First-principles data

Q: What does PET-OMAD-S (machine-learned potential) give for Cs2NaPb3I9 in P-3m1 (remark: without LO-TO splitting)?
A: The top zone-centre optical mode is 126 cm-1.

Task: estimate the DFT (PBEsol) result for Ti3Mo3C2P4 in P-3m1 (remark: without LO-TO splitting).
Answer: top zone-centre optical mode 571 cm-1